Computed values

With r2SCAN+rVV10, we obtain for ZrVGe (I4/mmm) a shear modulus G of 87 GPa and a Young's modulus (Y) of 215 GPa.

With DFT (r2SCAN), we obtain for monoclinic PaMoO5 (C2/c, #15) a shear modulus G of 85 GPa and a Young's modulus (Y) of 222 GPa.